First-principles data

| Compound | Space group | Functional | Total magnetic moment per atom [μB per atom] |
|---|---|---|---|
| Hf2Ni5N | Pmma, orthorhombic | r²SCAN | 0.00 |